Relaxed structures from a DFT study of a Si vacancy near the interface of SiO2 on relaxed Si0.75Ge0.25(001)

They can include metastable forms and reference structures, such as a clean host or a free molecule. Learned potentials proposed many of the starting structures, and made any amorphous part.

A periodic cell (Ge24H4O72Si111, charge +1, net moment 1 μB), relaxed in r2SCAN:
211
Lattice="10.9898 0 0 0 10.9898 0 0.0872 0.6446 30.3031" pbc="T T T"
H 2.717 8.336 0.069
O 10.62 5.247 0.168
O 10.894 0.359 0.32
O 5.268 9.115 0.447
O 3.492 10.942 0.397
Ge 6.584 1.192 0.566
Ge 1.708 7.307 0.561
Si 4.668 4.692 0.71
Si 6.548 6.25 0.73
Si 0.934 1.528 0.832
Si 9.843 10.178 0.789
Si 9.485 4.354 0.907
Si 5.752 8.216 1.734
Si 2.714 0.393 1.805
Si 2.854 5.683 1.903
Si 0.088 8.483 1.938
Si 5.565 2.895 1.954
Si 8.185 0.186 2.067
Si 10.802 2.951 2.203
Si 8.18 5.648 2.275
Si 4.192 7.085 3.247
Si 1.519 9.814 3.245
Si 4.115 1.598 3.284
Si 1.421 4.319 3.281
Si 9.664 7.132 3.335
Si 6.923 9.644 3.291
Si 9.51 1.532 3.497
Si 6.903 4.142 3.483
Ge 5.484 0.103 4.608
Si 2.84 8.444 4.648
Ge 0.05 0.12 4.684
Si 2.762 2.95 4.686
Ge 5.478 5.629 4.699
Ge 0.028 5.679 4.685
Si 8.315 8.426 4.748
Si 8.252 2.888 4.894
Ge 6.849 1.47 6.143
Ge 1.4 1.562 6.114
Si 4.103 4.278 6.112
Si 9.656 4.293 6.141
Ge 6.922 7.01 6.111
Ge 1.44 7.081 6.068
Si 4.145 9.776 6.08
Si 9.663 9.769 6.127
Si 5.515 8.431 7.449
Si 5.473 2.901 7.478
Si 10.982 2.926 7.52
Si 8.293 5.621 7.521
Si 2.768 5.662 7.468
Si 0.036 8.414 7.486
Si 2.81 11.142 7.47
Si 8.289 11.121 7.494
Si 6.873 4.226 8.849
Si 1.413 4.272 8.82
Si 9.64 7.036 8.832
Si 4.131 7.071 8.789
Si 1.441 9.772 8.82
Si 6.919 9.764 8.82
Si 4.154 1.544 8.857
Si 9.584 1.527 8.883
Si 2.796 2.933 10.179
Ge 10.993 5.614 10.193
Ge 5.505 5.682 10.151
Si 2.807 8.421 10.191
Si 8.271 8.413 10.169
Ge 0.063 11.162 10.193
Ge 5.583 11.165 10.237
Ge 8.165 2.838 10.395
Si 4.162 4.284 11.531
Si 9.625 9.781 11.506
Ge 1.452 1.598 11.624
Si 9.637 4.264 11.648
Ge 1.431 7.01 11.565
Ge 6.91 7.054 11.588
Si 4.18 9.776 11.568
Si 5.613 3.041 12.905
Si 10.977 8.405 12.901
Si 2.878 11.173 12.928
Si 8.364 11.15 12.943
Si 0.066 2.978 13.02
Si 2.804 5.599 12.995
Si 8.301 5.678 12.952
Si 5.499 8.415 12.965
Si 1.397 9.788 14.128
Si 4.328 1.576 14.225
Si 6.955 9.769 14.241
Si 9.649 1.619 14.311
Si 6.91 4.413 14.349
Si 4.094 7.045 14.311
Si 9.665 7.005 14.296
Si 1.464 4.272 14.437
Si 8.299 3.03 15.64
Si 2.652 8.419 15.561
Si 8.352 8.419 15.632
Ge 0.086 11.138 15.609
Si 2.894 2.831 15.695
Ge 5.701 11.182 15.653
Ge 0.073 5.731 15.822
Ge 5.485 5.816 15.784
Ge 3.768 10.148 16.685
Si 2.041 0.833 16.805
Si 10.126 9.359 16.856
Si 7.125 1.588 17.013
Si 0.886 7.714 16.98
Si 4.229 4.237 17.074
Si 6.9 7.278 17.134
Ge 9.762 4.142 17.193
H 10.768 3.07 17.628
O 8.373 0.969 17.908
O 7.563 6.144 18.084
H 3.967 9.765 18.139
O 3.269 5.078 18.151
O 6.317 8.407 18.18
Si 5.478 2.625 18.285
O 9.737 9.778 18.404
O 1.856 0.685 18.463
O 1.117 7.614 18.625
O 4.349 1.499 18.679
Si 8.737 5.434 18.936
Si 8.839 10.946 19.081
O 2.236 2.966 19.334
O 0.869 5.124 19.287
Si 2.897 1.513 19.4
Si 2.361 4.542 19.39
O 9.763 6.597 19.439
O 6.094 3.144 19.686
Si 0.374 6.617 19.67
Si 6.454 9.07 19.66
O 7.471 10.319 19.673
O 9.712 0.723 20.218
O 8.065 4.755 20.248
O 4.996 9.59 20.169
Si 6.617 4.223 20.755
O 2.973 4.913 20.824
O 5.53 5.414 20.834
O 6.988 7.997 20.763
O 3.117 1.076 20.923
O 3.779 7.385 20.87
O 0.766 6.912 21.199
Si 4.101 5.894 21.403
Si 4.181 8.864 21.381
Si 10.255 11.312 21.701
O 2.859 9.663 21.825
O 9.939 9.737 21.849
O 0.85 0.494 21.958
Si 2.434 11.208 22.108
O 6.765 3.464 22.16
Si 6.729 8.034 22.373
O 5.253 8.687 22.605
O 9.443 1.145 22.822
Si 0.431 6.646 22.758
O 6.847 6.538 22.947
O 4.024 5.844 23.009
O 10.928 5.151 23.139
O 10.105 7.493 23.109
O 7.823 8.927 23.138
Si 9.433 8.936 23.149
O 2.995 0.602 23.568
O 1.744 6.998 23.645
Si 6.348 3.101 23.677
O 4.999 2.234 23.756
Si 9.065 1.84 24.233
Si 3.094 6.325 24.249
O 7.502 2.177 24.294
O 9.928 3.174 24.388
Si 10.039 4.765 24.445
Si 7.04 5.875 24.414
O 6.191 4.496 24.492
O 8.595 5.485 24.546
O 9.907 9.572 24.519
Si 3.932 1.391 24.629
O 2.771 5.033 25.147
O 3.9 7.397 25.15
O 3.006 2.441 25.427
O 9.362 0.908 25.509
O 6.499 6.948 25.512
O 4.641 11.423 25.739
O 10.827 5.184 25.788
Si 10.064 10.488 25.801
O 0.663 10.665 26.025
Si 3.139 3.857 26.176
Si 5.128 7.515 26.208
O 5.219 9.054 26.702
O 4.591 4.043 26.863
Si 4.484 10.461 27.048
O 9.401 9.79 27.108
O 2.903 10.242 27.316
O 2.143 3.88 27.423
Si 10.562 5.116 27.37
Si 1.426 10.846 27.436
O 4.86 6.587 27.509
O 9.066 5.641 27.72
O 1.359 1.411 27.814
O 10.697 3.593 27.957
Si 5.125 5.061 27.995
O 6.692 4.692 28.133
O 0.654 6.125 28.055
Si 1.165 2.935 28.264
O 0.609 9.993 28.546
O 5.057 11.086 28.453
Si 10.041 9.51 28.563
Si 7.935 5.42 28.847
O 10.07 7.966 28.995
O 4.417 4.903 29.449
Si 0.294 6.956 29.4
O 7.363 6.799 29.526
H 7.398 2.383 29.654
O 9.22 10.313 29.701
O 1.527 3.021 29.833
O 8.551 4.471 30.029
Si 5.051 11.211 30.089

A periodic cell (Ge24H4O72Si111, charge +1, net moment 1 μB), relaxed in r2SCAN:
211
Lattice="10.9898 0 0 0 10.9898 0 0.0872 0.6446 30.3031" pbc="T T T"
H 2.739 8.35 0.05
O 10.645 5.257 0.147
O 10.931 0.363 0.315
O 5.3 9.123 0.431
O 3.518 10.946 0.394
Ge 6.605 1.205 0.538
Ge 1.729 7.319 0.538
Si 4.695 4.703 0.7
Si 6.578 6.26 0.723
Si 0.967 1.536 0.827
Si 9.87 10.189 0.777
Si 9.513 4.368 0.894
Si 5.778 8.229 1.722
Si 2.747 0.401 1.804
Si 5.599 2.905 1.94
Si 2.878 5.699 1.883
Si 0.114 8.493 1.925
Si 8.208 0.209 2.041
Si 10.83 2.964 2.188
Si 8.211 5.661 2.27
Si 4.215 7.099 3.229
Si 1.539 9.827 3.235
Si 4.159 1.609 3.281
Si 1.452 4.331 3.262
Si 9.694 7.149 3.332
Si 6.952 9.669 3.271
Si 9.53 1.547 3.477
Si 6.937 4.148 3.474
Ge 5.527 0.11 4.616
Si 2.865 8.458 4.63
Ge 0.064 0.141 4.67
Si 2.798 2.97 4.665
Ge 5.508 5.644 4.674
Ge 0.066 5.684 4.674
Si 8.336 8.462 4.733
Si 8.289 2.896 4.893
Ge 1.418 1.579 6.089
Si 4.138 4.291 6.093
Si 9.689 4.296 6.144
Ge 6.948 7.041 6.07
Ge 1.472 7.09 6.051
Si 4.168 9.785 6.068
Si 9.694 9.802 6.137
Ge 6.916 1.481 6.177
Si 2.82 0.173 7.435
Si 2.808 5.68 7.445
Si 5.534 8.428 7.424
Si 5.5 2.912 7.462
Si 0.087 2.976 7.511
Si 8.319 5.67 7.468
Si 0.056 8.415 7.461
Si 8.312 11.096 7.553
Si 4.143 1.557 8.82
Si 6.964 4.239 8.765
Si 1.46 4.313 8.815
Si 4.16 7.072 8.769
Si 9.656 7.06 8.82
Si 6.912 9.746 8.815
Si 1.421 9.812 8.772
Ge 10.955 0.231 10.107
Si 2.813 2.95 10.17
Si 8.343 2.903 10.16
Ge 0.031 5.646 10.177
Ge 5.533 5.647 10.166
Si 2.804 8.437 10.189
Si 8.274 8.416 10.17
Ge 5.535 11.15 10.18
Si 9.605 9.804 11.509
Ge 1.41 1.614 11.557
Ge 6.972 1.558 11.578
Si 9.671 4.245 11.567
Si 4.156 4.284 11.564
Ge 1.439 7.03 11.574
Ge 6.914 7.049 11.58
Si 4.166 9.777 11.568
Si 5.564 3.004 12.934
Si 8.281 5.631 12.915
Si 10.978 8.415 12.855
Si 2.831 11.166 12.908
Si 0.048 2.963 13.003
Si 2.791 5.605 12.973
Si 5.501 8.412 12.968
Si 8.331 11.144 12.967
Si 1.371 9.783 14.127
Si 9.661 6.978 14.249
Si 4.249 1.584 14.256
Si 9.661 1.586 14.323
Si 6.886 4.391 14.346
Si 4.085 7.037 14.3
Si 6.968 9.729 14.277
Si 1.45 4.266 14.419
Si 2.645 8.415 15.547
Si 8.294 3.012 15.624
Si 8.341 8.36 15.626
Ge 0.078 11.135 15.628
Ge 5.672 11.166 15.635
Si 2.837 2.817 15.723
Ge 0.065 5.722 15.791
Ge 5.474 5.801 15.778
Ge 3.753 10.135 16.691
Si 2.018 0.811 16.833
Si 10.118 9.329 16.836
Si 7.112 1.574 16.994
Si 0.882 7.695 16.956
Si 4.207 4.224 17.067
Si 6.896 7.243 17.134
Ge 9.752 4.136 17.17
H 10.771 3.074 17.602
O 8.358 0.943 17.885
O 7.534 6.105 18.096
H 3.952 9.728 18.139
O 3.269 5.069 18.16
O 6.324 8.389 18.169
Si 5.469 2.613 18.269
O 9.717 9.746 18.383
O 1.846 0.667 18.492
O 1.113 7.591 18.602
O 4.343 1.486 18.673
Si 8.733 5.412 18.928
Si 8.833 10.925 19.06
O 2.238 2.955 19.348
O 0.865 5.107 19.291
Si 2.899 1.502 19.409
Si 2.359 4.531 19.396
O 9.756 6.582 19.423
Si 6.456 9.054 19.648
O 6.09 3.136 19.668
Si 0.368 6.605 19.655
O 7.468 10.307 19.668
O 9.718 0.701 20.191
O 8.075 4.728 20.245
O 4.999 9.574 20.16
Si 6.618 4.209 20.739
O 2.97 4.908 20.831
O 5.534 5.405 20.818
O 6.994 7.984 20.753
O 3.135 1.07 20.931
O 3.782 7.375 20.872
O 0.76 6.917 21.181
Si 4.109 5.883 21.397
Si 4.188 8.855 21.378
Si 10.26 11.298 21.676
O 2.869 9.656 21.829
O 9.945 9.723 21.834
O 0.855 0.482 21.941
O 6.759 3.453 22.145
Si 2.438 11.2 22.106
Si 6.739 8.023 22.363
O 5.265 8.679 22.599
Si 0.446 6.645 22.742
O 9.447 1.134 22.796
O 6.856 6.526 22.936
O 4.047 5.83 23.005
O 10.942 5.15 23.125
O 10.128 7.493 23.117
O 7.835 8.911 23.131
Si 9.444 8.931 23.141
O 2.988 0.6 23.572
O 1.765 6.991 23.621
O 4.995 2.236 23.745
Si 6.351 3.091 23.663
Si 9.067 1.834 24.204
Si 3.111 6.321 24.236
O 7.5 2.154 24.27
O 9.92 3.174 24.348
Si 10.049 4.762 24.427
Si 7.053 5.869 24.403
O 6.214 4.484 24.486
O 8.612 5.493 24.54
O 9.917 9.582 24.506
Si 3.934 1.391 24.621
O 2.786 5.035 25.143
O 3.912 7.397 25.138
O 3.016 2.441 25.428
O 9.377 0.918 25.49
O 6.51 6.942 25.501
O 4.654 11.424 25.727
O 10.842 5.159 25.775
Si 10.077 10.499 25.786
O 0.677 10.678 26.013
Si 3.157 3.86 26.171
Si 5.14 7.515 26.195
O 5.235 9.055 26.689
O 4.61 4.044 26.857
Si 4.497 10.46 27.033
O 9.415 9.805 27.096
O 2.917 10.241 27.3
O 2.164 3.889 27.42
Si 10.582 5.114 27.358
Si 1.443 10.853 27.423
O 4.873 6.59 27.499
O 9.088 5.642 27.711
O 1.385 1.417 27.81
O 10.72 3.598 27.962
Si 5.145 5.066 27.986
O 0.671 6.135 28.031
O 6.713 4.701 28.126
Si 1.19 2.94 28.261
O 5.069 11.088 28.439
Si 10.058 9.521 28.548
O 0.627 9.999 28.532
Si 7.957 5.428 28.838
O 10.087 7.976 28.978
O 4.442 4.909 29.443
Si 0.314 6.967 29.376
O 7.389 6.809 29.518
H 7.411 2.399 29.622
O 9.244 10.325 29.691
O 1.561 3.026 29.828
O 8.571 4.483 30.025
Si 5.073 11.219 30.073

A periodic cell (Ge24H4O72Si111, charge +2), relaxed in r2SCAN:
211
Lattice="10.9898 0 0 0 10.9898 0 0.0872 0.6446 30.3031" pbc="T T T"
H 2.733 8.341 0.07
O 10.633 5.253 0.173
O 10.9 0.36 0.323
O 5.28 9.123 0.445
O 3.508 10.951 0.393
Ge 1.718 7.309 0.544
Ge 6.599 1.195 0.564
Si 4.674 4.694 0.699
Si 6.555 6.251 0.716
Si 0.941 1.531 0.824
Si 9.852 10.176 0.781
Si 9.493 4.357 0.896
Si 5.762 8.217 1.722
Si 2.725 0.398 1.794
Si 5.577 2.901 1.945
Si 2.861 5.687 1.891
Si 0.101 8.483 1.926
Si 8.198 0.183 2.067
Si 10.809 2.954 2.195
Si 8.187 5.652 2.264
Si 4.199 7.092 3.235
Si 1.534 9.816 3.231
Si 4.127 1.603 3.272
Si 1.428 4.321 3.268
Si 9.674 7.132 3.321
Si 6.932 9.641 3.283
Si 9.523 1.534 3.493
Si 6.913 4.151 3.475
Ge 5.493 0.104 4.589
Si 2.847 8.443 4.638
Ge 0.07 0.117 4.672
Si 2.775 2.958 4.667
Ge 5.482 5.64 4.686
Ge 0.038 5.681 4.671
Si 8.329 8.424 4.735
Si 8.262 2.893 4.882
Ge 6.854 1.471 6.12
Ge 1.42 1.57 6.099
Si 4.103 4.292 6.093
Si 9.664 4.296 6.127
Ge 6.935 7.016 6.105
Ge 1.447 7.084 6.06
Si 4.157 9.781 6.067
Si 9.682 9.763 6.107
Si 5.481 2.916 7.438
Si 5.51 8.431 7.441
Si 11.005 2.937 7.495
Si 8.308 5.624 7.511
Si 2.772 5.667 7.463
Si 0.045 8.41 7.48
Si 2.814 11.128 7.46
Si 8.311 11.126 7.452
Si 9.626 1.508 8.836
Si 4.139 1.599 8.827
Si 6.861 4.234 8.825
Si 1.413 4.282 8.818
Si 9.646 7.037 8.831
Si 4.138 7.069 8.791
Si 1.446 9.769 8.821
Si 6.974 9.756 8.792
Ge 5.501 11.096 10.098
Si 2.779 2.944 10.19
Ge 10.985 5.609 10.194
Ge 5.508 5.679 10.157
Si 2.809 8.418 10.187
Si 8.283 8.407 10.181
Ge 0.068 11.153 10.194
Ge 8.218 2.842 10.273
Si 4.149 4.294 11.538
Si 9.626 9.785 11.517
Ge 1.442 1.597 11.626
Ge 1.425 7.009 11.576
Ge 6.907 7.055 11.59
Si 4.182 9.784 11.598
Si 9.615 4.242 11.656
Si 10.969 8.4 12.908
Si 2.859 11.179 12.942
Si 0.055 2.969 13.028
Si 5.513 3.079 12.998
Si 2.792 5.603 13.011
Si 8.284 5.668 12.954
Si 5.505 8.412 12.978
Si 8.361 11.148 12.953
Si 1.388 9.781 14.138
Si 4.287 1.561 14.275
Si 9.64 1.617 14.326
Si 4.088 7.047 14.322
Si 9.657 6.995 14.298
Si 6.95 9.773 14.255
Si 1.449 4.271 14.447
Si 6.904 4.417 14.376
Si 2.643 8.419 15.572
Si 8.344 8.411 15.634
Ge 0.077 11.131 15.619
Si 2.863 2.834 15.728
Si 8.292 3.027 15.658
Ge 5.692 11.175 15.678
Ge 0.058 5.726 15.832
Ge 5.471 5.819 15.804
Ge 3.756 10.143 16.708
Si 2.024 0.827 16.829
Si 10.115 9.351 16.863
Si 7.118 1.586 17.032
Si 0.877 7.709 16.988
Si 4.217 4.237 17.097
Si 6.896 7.279 17.147
Ge 9.758 4.137 17.212
H 10.77 3.063 17.627
O 8.373 0.964 17.907
O 7.564 6.136 18.077
O 3.26 5.084 18.164
O 6.316 8.409 18.186
H 3.957 9.754 18.159
Si 5.468 2.618 18.307
O 9.724 9.771 18.405
O 1.839 0.681 18.481
O 1.109 7.612 18.626
O 4.331 1.495 18.681
Si 8.73 5.435 18.95
Si 8.834 10.944 19.09
O 2.227 2.968 19.333
O 0.859 5.126 19.29
Si 2.883 1.514 19.416
Si 2.35 4.544 19.405
O 9.756 6.6 19.442
O 6.09 3.129 19.703
Si 0.367 6.62 19.681
Si 6.448 9.071 19.671
O 7.46 10.325 19.673
O 9.713 0.722 20.218
O 4.987 9.587 20.17
O 8.054 4.752 20.252
Si 6.61 4.217 20.77
O 2.962 4.912 20.838
O 5.519 5.404 20.829
O 6.987 7.997 20.768
O 3.106 1.078 20.935
O 3.776 7.381 20.874
O 0.764 6.922 21.202
Si 4.096 5.891 21.412
Si 4.174 8.861 21.387
Si 10.246 11.306 21.706
O 2.853 9.661 21.827
O 9.923 9.732 21.841
O 0.841 0.486 21.968
Si 2.425 11.202 22.12
O 6.767 3.466 22.174
Si 6.725 8.029 22.381
O 5.25 8.686 22.608
O 9.428 1.137 22.822
Si 0.436 6.653 22.765
O 6.839 6.53 22.946
O 4.028 5.841 23.016
O 10.933 5.156 23.134
O 10.112 7.499 23.12
O 7.82 8.917 23.149
Si 9.43 8.937 23.153
O 2.991 0.598 23.576
O 1.752 7.003 23.645
Si 6.346 3.098 23.691
O 4.991 2.24 23.76
Si 9.059 1.839 24.233
O 7.493 2.164 24.305
Si 3.098 6.327 24.255
O 9.915 3.178 24.365
Si 10.039 4.766 24.436
Si 7.043 5.875 24.416
O 6.199 4.494 24.506
O 8.601 5.496 24.543
O 9.911 9.591 24.512
Si 3.928 1.392 24.631
O 2.771 5.037 25.152
O 3.905 7.399 25.154
O 2.999 2.439 25.43
O 9.378 0.921 25.516
O 6.505 6.951 25.513
O 4.641 11.424 25.74
O 10.832 5.17 25.781
Si 10.072 10.496 25.8
O 0.673 10.664 26.03
Si 3.139 3.857 26.175
Si 5.134 7.517 26.209
O 5.226 9.055 26.708
O 4.592 4.038 26.862
Si 4.49 10.461 27.046
O 9.407 9.793 27.105
O 2.912 10.242 27.33
O 2.145 3.882 27.425
Si 10.565 5.11 27.361
Si 1.433 10.845 27.441
O 4.868 6.586 27.51
O 9.071 5.64 27.712
O 1.365 1.408 27.828
O 10.698 3.591 27.96
Si 5.128 5.058 27.988
O 0.655 6.122 28.049
O 6.694 4.685 28.137
Si 1.168 2.935 28.261
O 5.071 11.094 28.449
Si 10.044 9.51 28.557
O 0.613 9.99 28.551
Si 7.94 5.419 28.835
O 10.072 7.967 28.997
O 4.42 4.901 29.446
Si 0.296 6.955 29.389
O 7.371 6.8 29.519
H 7.434 2.392 29.668
O 9.224 10.31 29.701
O 1.531 3.029 29.833
O 8.559 4.475 30.023
Si 5.064 11.217 30.079

A periodic cell (Ge24H4O72Si111, charge +3, net moment 1 μB), relaxed in r2SCAN:
211
Lattice="10.9898 0 0 0 10.9898 0 0.0872 0.6446 30.3031" pbc="T T T"
H 2.735 8.356 0.045
O 10.636 5.274 0.16
O 10.891 0.383 0.335
O 5.275 9.108 0.44
O 3.494 10.932 0.409
Ge 6.58 1.189 0.528
Ge 1.719 7.323 0.507
Si 4.672 4.69 0.675
Si 6.568 6.238 0.699
Si 0.934 1.552 0.807
Si 9.841 10.184 0.758
Si 9.508 4.358 0.856
Si 5.767 8.223 1.726
Si 2.725 0.396 1.806
Si 5.576 2.9 1.926
Si 2.86 5.698 1.862
Si 0.099 8.49 1.902
Si 8.18 0.202 2.039
Si 10.811 2.979 2.22
Si 8.201 5.652 2.271
Si 4.19 7.094 3.216
Si 1.505 9.825 3.222
Si 4.126 1.618 3.264
Si 1.446 4.345 3.259
Si 9.687 7.146 3.306
Si 6.936 9.655 3.271
Si 9.501 1.544 3.468
Si 6.91 4.149 3.453
Ge 5.486 0.107 4.591
Si 2.848 8.459 4.629
Ge 0.048 0.138 4.671
Si 2.78 2.967 4.674
Ge 0.048 5.702 4.672
Ge 5.484 5.654 4.677
Si 8.322 8.442 4.736
Si 8.255 2.908 4.885
Ge 6.851 1.474 6.111
Ge 1.407 1.573 6.085
Si 4.121 4.301 6.095
Si 9.676 4.315 6.107
Ge 6.927 7.022 6.088
Ge 1.459 7.1 6.057
Si 4.148 9.782 6.064
Si 9.676 9.787 6.119
Si 5.528 8.432 7.443
Si 2.8 0.166 7.451
Si 8.281 0.158 7.493
Si 5.49 2.899 7.461
Si 10.999 2.957 7.501
Si 8.319 5.637 7.503
Si 2.788 5.676 7.464
Si 0.045 8.43 7.481
Si 4.127 1.56 8.819
Si 9.6 1.584 8.83
Si 6.909 4.237 8.78
Si 1.438 4.284 8.815
Si 4.16 7.061 8.785
Si 9.641 7.066 8.827
Si 1.433 9.794 8.812
Si 6.923 9.764 8.804
Si 2.81 2.95 10.188
Ge 5.549 5.631 10.187
Ge 11.009 5.639 10.172
Si 2.824 8.433 10.199
Si 8.284 8.441 10.181
Ge 5.561 11.185 10.165
Ge 11.012 11.2 10.223
Ge 1.473 1.597 11.619
Ge 6.959 1.595 11.617
Si 4.145 4.297 11.582
Ge 1.453 7.03 11.606
Ge 6.915 7.075 11.581
Si 4.192 9.79 11.581
Si 9.644 9.77 11.559
Si 9.782 4.392 11.78
Si 5.591 3.059 12.95
Si 10.989 8.393 12.899
Si 2.88 11.173 12.946
Si 2.801 5.613 12.995
Si 8.241 5.665 12.966
Si 5.514 8.429 12.975
Si 8.39 11.186 12.957
Si 0.089 2.93 13.054
Si 1.399 9.782 14.147
Si 4.306 1.568 14.275
Si 9.699 6.976 14.298
Si 4.098 7.054 14.318
Si 6.977 9.764 14.261
Si 9.672 1.601 14.373
Si 6.888 4.413 14.406
Si 1.48 4.294 14.463
Si 2.663 8.422 15.571
Si 8.354 8.39 15.622
Ge 0.1 11.134 15.643
Si 2.876 2.82 15.727
Si 8.31 3.036 15.666
Ge 5.711 11.172 15.663
Ge 0.077 5.712 15.845
Ge 5.476 5.826 15.809
Ge 3.781 10.142 16.706
Si 2.045 0.814 16.838
Si 10.131 9.338 16.856
Si 7.128 1.585 17.022
Si 0.899 7.706 16.983
Si 4.216 4.245 17.09
Si 6.904 7.273 17.147
Ge 9.77 4.133 17.232
H 10.783 3.055 17.632
O 8.384 0.959 17.889
O 7.571 6.125 18.07
O 3.257 5.086 18.153
O 6.338 8.412 18.177
H 3.993 9.75 18.154
Si 5.476 2.62 18.296
O 9.711 9.752 18.39
O 1.86 0.671 18.487
O 1.127 7.608 18.619
O 4.345 1.501 18.688
Si 8.739 5.444 18.957
Si 8.839 10.94 19.077
O 2.231 2.967 19.314
O 0.859 5.126 19.287
Si 2.895 1.518 19.421
Si 2.351 4.543 19.398
O 9.765 6.615 19.429
O 6.116 3.157 19.672
Si 0.376 6.623 19.676
Si 6.458 9.077 19.666
O 7.461 10.337 19.665
O 9.728 0.716 20.195
O 4.993 9.585 20.157
O 8.067 4.771 20.265
Si 6.614 4.235 20.759
O 2.969 4.91 20.826
O 5.523 5.422 20.812
O 7.001 8.008 20.764
O 3.112 1.095 20.943
O 3.773 7.386 20.863
O 0.773 6.925 21.196
Si 4.098 5.898 21.398
Si 4.178 8.864 21.376
Si 10.249 11.303 21.689
O 2.857 9.667 21.812
O 9.922 9.728 21.823
O 0.841 0.485 21.96
Si 2.424 11.204 22.115
O 6.743 3.471 22.158
Si 6.732 8.039 22.376
O 5.253 8.691 22.597
O 9.419 1.133 22.798
Si 0.434 6.65 22.754
O 6.843 6.538 22.939
O 4.03 5.845 23.002
O 10.931 5.151 23.116
O 10.106 7.493 23.105
Si 9.436 8.936 23.138
O 7.826 8.923 23.153
O 2.984 0.589 23.577
O 1.746 6.997 23.642
Si 6.331 3.104 23.677
O 4.972 2.253 23.761
Si 9.043 1.836 24.205
Si 3.097 6.324 24.24
O 7.48 2.167 24.279
O 9.908 3.17 24.349
Si 10.035 4.757 24.413
Si 7.045 5.877 24.405
O 6.195 4.499 24.496
O 8.601 5.492 24.538
O 9.947 9.59 24.49
Si 3.919 1.39 24.626
O 2.775 5.028 25.134
O 3.902 7.392 25.148
O 2.984 2.425 25.439
O 9.347 0.914 25.49
O 6.508 6.949 25.509
O 4.639 11.423 25.734
O 10.836 5.157 25.76
Si 10.067 10.505 25.774
O 0.661 10.71 26.028
Si 3.138 3.852 26.159
Si 5.133 7.513 26.195
O 5.22 9.049 26.704
O 4.593 4.028 26.848
Si 4.479 10.454 27.029
O 9.405 9.793 27.079
Si 10.569 5.109 27.335
O 2.9 10.238 27.316
O 2.152 3.895 27.419
Si 1.43 10.858 27.432
O 4.869 6.583 27.503
O 9.076 5.642 27.696
O 1.385 1.414 27.861
O 10.703 3.599 27.959
Si 5.126 5.053 27.965
O 0.651 6.131 28.027
O 6.693 4.681 28.128
Si 1.176 2.949 28.251
O 5.048 11.081 28.445
Si 10.038 9.52 28.53
O 0.606 10.001 28.542
Si 7.941 5.418 28.807
O 10.063 7.979 28.988
O 4.42 4.893 29.429
Si 0.293 6.971 29.356
O 7.38 6.798 29.509
H 7.398 2.395 29.624
O 9.219 10.326 29.678
O 1.525 3.059 29.835
O 8.562 4.479 30.008
Si 5.046 11.202 30.067
